DFT results

| Crystal | Symmetry | System | Method | Remark | Result |
|---|---|---|---|---|---|
| C | Fd-3m | slip by 1/2[1-10] on (111), in the shuffle set | r2SCAN meta-GGA | not checked against measurements | γ_usf with in-plane atomic positions held fixed and relaxation along the plane normal 9131 mJ/m²; position of the unstable stacking fault as a fraction of the slip vector (normal relaxation only) 0.5; theoretical shear strength from the maximum slope of the γ-surface slip path, with relaxation only perpendicular to the slip plane 134.45 GPa |
| ZnTe | F-43m | slip by 1/2[1-10] on (110) | LDA on r²SCAN geometries | not checked against measurements | γ_usf with in-plane atomic positions held fixed and relaxation along the plane normal 953 mJ/m² |
| TiSi2 | Fddd | slip by [010] on (101), slip between adjacent atomic layers 1.04 Å apart, cell setting with b < a < c | PBEsol on r²SCAN geometries | not checked against measurements | γ_usf with in-plane atomic positions held fixed and relaxation along the plane normal 2888 mJ/m² |
| BeTe | F-43m | slip by 1/2[1-10] on (111), in the shuffle set | PBEsol on r²SCAN geometries | not checked against measurements | γ_usf with in-plane atomic positions held fixed and relaxation along the plane normal 1123 mJ/m² |
| ZnSe | F-43m | slip by 1/2[1-10] on (111), shuffle set, ε_xx = ε_yy = +2% with x and y in the slip plane | r2SCAN meta-GGA | not checked against measurements | unstable stacking energy, atoms relaxed laterally as well as along the fault normal 785 mJ/m²; fractional slip displacement at the energy maximum, with lateral as well as normal relaxation 0.5 |
| CdTe | F-43m | slip by 1/2[1-10] on (111), cut between bilayers, i.e. shuffle set | PBEsol on r²SCAN geometries | not checked against measurements | γ_usf with in-plane atomic positions held fixed and relaxation along the plane normal 458 mJ/m² |
| BAs | F-43m | slip by 1/2[1-10] on (111), shuffle plane, 2% in-plane biaxial compression | PBEsol on r²SCAN geometries | not checked against measurements | unstable stacking energy, atoms relaxed laterally as well as along the fault normal 2695 mJ/m² |
| AlAs | F-43m | slip by 1/2[1-10] on (111), shuffle plane, n-type with a carrier density of 2×10²⁰ cm⁻³ | r2SCAN meta-GGA | not checked against measurements | unstable stacking energy, atoms relaxed laterally as well as along the fault normal 1106 mJ/m²; fractional slip displacement at the energy maximum, with lateral as well as normal relaxation 0.5 |
| PbTe | Fm-3m | slip by 1/2[110] on (001), d = 3.27 Å between the atomic planes on either side of the cut | LDA on r²SCAN geometries | not checked against measurements | γ_usf with in-plane atomic positions held fixed and relaxation along the plane normal 367 mJ/m² |
| Ta | Im-3m | slip by 1/2[1-11] on (110) | r2SCAN meta-GGA | not checked against measurements | γ_usf with in-plane atomic positions held fixed and relaxation along the plane normal 765 mJ/m²; position of the unstable stacking fault as a fraction of the slip vector (normal relaxation only) 0.5; theoretical shear strength from the maximum slope of the γ-surface slip path, with relaxation only perpendicular to the slip plane 8.34 GPa |
| GeO2 | P42/mnm | slip by [001] on (110), between atomic planes 0.70 Å apart | LDA on r²SCAN geometries | not checked against measurements | unstable stacking energy, atoms relaxed laterally as well as along the fault normal 2172 mJ/m² |
| SiC | P63mc | slip by 1/3[2-1-10] on (0001), 4H polytype, in the shuffle set, under 2% tensile biaxial strain in the plane | r2SCAN meta-GGA | not checked against measurements | γ_usf with in-plane atomic positions held fixed and relaxation along the plane normal 4312 mJ/m²; position of the unstable stacking fault as a fraction of the slip vector (normal relaxation only) 0.5; theoretical shear strength from the maximum slope of the γ-surface slip path, with relaxation only perpendicular to the slip plane 44.26 GPa |
| Sn | I4_1/amd | slip by 1/2[1-11] on (110) | RPBE on r²SCAN geometries | not checked against measurements | γ_usf with in-plane atomic positions held fixed and relaxation along the plane normal 363 mJ/m² |
| BeO | P63mc | slip by 1/3[-12-10] on (10-10), between atomic planes 1.51 Å apart, under 3% compressive strain along the plane's normal, counting the work against that constant stress | HSE06 on r²SCAN geometries | not checked against measurements | unstable stacking energy, atoms relaxed laterally as well as along the fault normal 3040 mJ/m² |
| CoAl | Pm-3m | slip by 1/2[1-11] on (110), normal strain of −3% across the plane (negative = compressive), σ_⊥ held at the resulting value and its work included | PBEsol on r²SCAN geometries | not checked against measurements | γ_usf with in-plane atomic positions held fixed and relaxation along the plane normal 1711 mJ/m²; generalised stacking fault energy at complete slip, with relaxation restricted to the normal direction 1599 mJ/m² |
| InN | P6_3mc | slip by 1/3[2-1-10] on (0001), cut between bilayers, i.e. shuffle set | PBEsol on r²SCAN geometries | not checked against measurements | unstable stacking energy, atoms relaxed laterally as well as along the fault normal 1365 mJ/m² |
| IrAl | Pm-3m | slip by 1/2[1-11] on (110), 3% tensile strain normal to the plane, including the work done against the constant normal stress | PBEsol on r²SCAN geometries | not checked against measurements; the energy rises all the way to the end | γ_usf with in-plane atomic positions held fixed and relaxation along the plane normal 950 mJ/m² |
| IrSi | Pnma | slip by [010] on (101), slip between adjacent atomic layers 1.69 Å apart, cell setting with b < a < c | RPBE on r²SCAN geometries | not checked against measurements | unstable stacking energy, atoms relaxed laterally as well as along the fault normal 915 mJ/m² |
| Ru | Fm-3m | slip by 1/2[1-10] on (110) | r2SCAN meta-GGA | not checked against measurements | γ_usf with in-plane atomic positions held fixed and relaxation along the plane normal 1436 mJ/m²; position of the unstable stacking fault as a fraction of the slip vector (normal relaxation only) 0.5; theoretical shear strength from the maximum slope of the γ-surface slip path, with relaxation only perpendicular to the slip plane 18.60 GPa |
| BeSe | F-43m | slip by 1/2[1-10] on (111), glide-set plane | PBEsol on r²SCAN geometries | not checked against measurements | γ_usf with in-plane atomic positions held fixed and relaxation along the plane normal 3399 mJ/m² |
| RhSi | P2_13 | slip by [010] on (001), d = 1.43 Å between the atomic planes on either side of the cut | PBEsol on r²SCAN geometries | not checked against measurements | γ_usf with in-plane atomic positions held fixed and relaxation along the plane normal 1156 mJ/m² |
| NiGa | Pm-3m | slip by [001] on (110) | LDA on r²SCAN geometries | not checked against measurements | γ_usf with in-plane atomic positions held fixed and relaxation along the plane normal 749 mJ/m² |
| NbP | I4_1md | slip by [1-10] on (112), d = 1.82 Å between the atomic planes on either side of the cut | LDA on r²SCAN geometries | not checked against measurements | γ_usf with in-plane atomic positions held fixed and relaxation along the plane normal 3029 mJ/m² |
| CdS | F-43m | slip by 1/6[11-2] on (111), in the glide set, beside an intrinsic fault, as in twinning | HSE06 on r²SCAN geometries | not checked against measurements | unstable SFE with respect to the perfect crystal, out-of-plane relaxation only 587 mJ/m²; GSFE at full slip relative to the perfect crystal, out-of-plane relaxation only -9.8 mJ/m² |